First-principles data

At the r²SCAN+rVV10 level, Hf0.5Zr0.5O2 with the monoclinic P21/c structure, Ca acceptors on 3.12% of the cation sublattice, O-site vacancies (1.56%) providing charge compensation (epitaxially strained to the (111) plane of the polar phase at -1% biaxial strain, in its own lowest-energy orientation, single Zr16Hf15CaO63 SQS) (remark: not checked against measurements; the monoclinic phase is strongly distorted) shows a mean static permittivity (at fixed strain) of 24.5, a static permittivity normal to the film (at fixed strain, with its long axis at about 55° to the film's normal, its twofold axis at about 55° to the film's normal and the normal within its acute angle) of 22.4, a mean optical permittivity of 4.67, a lowest principal static permittivity (at fixed strain) of 16.5, a middle principal static permittivity (at fixed strain) of 22.7 and a highest principal static permittivity (at fixed strain) of 34.3.
According to HSE06-D3(BJ)//r²SCAN+rVV10, the etch step (*Si)SiHCl2 + H(g) → *Si• + SiH2Cl2(g) (H• breaking the last Si-Si back bond) on Si(111) capped by a monolayer of H, one on each topmost Si (lateral cell area of 1.15 nm²) (remark: this method missed its lab check on barriers; no saddle was found; semilocal DFT tends to lower or remove radicals' barriers) has an overall barrier (largest rise from any state to a later one, desorption included) of 0.43 eV.
At the ωB97X-D3(BJ) level, the addition reaction MoOF4 + HI → Mo(OH)F4I in the gas phase shows a H-I distance (broken bond, in the product) of 3.00 Å, a H-I Mayer bond order (broken bond, in the product) of 0.00, a Mo-I distance (new bond in the product) of 2.67 Å, a Mo-I Mayer bond order (new bond in the product) of 1.22, a H-O distance (new bond in the product) of 0.97 Å and a H-O Mayer bond order (new bond in the product) of 0.93.
At the PBE0-D3(BJ) level, the gas-phase reaction Rh2Cl2(CO)4 → 2 RhCl(CO)2 (remark: not checked against measurements) shows a dissociation enthalpy at 298 K of 234.2 kJ/mol and a reaction entropy at 298 K and 1 bar of 200 J/(mol K).